Computed values

crystal  symmetry  case  method  remark  ⁶⁹Ga isotropic hyperfine coupling [MHz]  anisotropic part (A∥ − a_iso)/2 of the ⁶⁹Ga hyperfine interaction [MHz]
beta-Ga2O3  No. 12  O self-interstitial adjacent to Si at the Ga position, charge 0, spin 1/2, on the Ga site with 4 O at a mean 1.84 Å, about C1 symmetry, nucleus: Ga with 6 O at 1.93 to 2.10 Å, 2.49 Å from the atom with the most spin  HSE06 hybrid DFT  this charge is never the stable one; the isotropic part lacks core polarization  -37.0  -1.46
wurtzite GaN  P63mc  vacancy of Ga next to interstitial H, charge +1, spin 3/2, about Cs symmetry, nucleus: Ga with 4 N at 1.93 to 1.94 Å, 1.94 Å from the atom with the most spin, mean of 2 alike, the lower in isotropic coupling's size of 2 such  PBEsol on HSE06 geometries  a state with opposed spins is lower; the ground state is unsure; the isotropic part lacks core polarization  -29.1  -0.61
InGaZnO4  No. 10  Zn vacancy defect adjacent to Hf at the In position, Ga and Zn ordered in rows, charge 0, spin 1/2, on the In site with 6 O at a mean 2.19 Å, about C1 symmetry, nucleus: Ga with 4 O at 1.84 to 1.88 Å, 2.42 Å from the atom with the most spin  PBEsol on HSE06 geometries  this charge is never the stable one; the isotropic part lacks core polarization  -37.2  0.76